ordered VTe1.75Se0.25 in P3m1, trigonal / PBEsol+DMFT (remark: doubtful: the cells may differ in a second way, such as a distortion that only some of them made, so their differences needn't come from the stated change) / quasiparticle mass enhancement factor m*/m_b: 2.439